Simulation summary

compound & space group & functional & ΔH_f [eV atom⁻¹] \\
\hline
Ge3Pb & R-3m, rhombohedral & MACE-MPA-0 (machine-learned potential) & 0.16 \\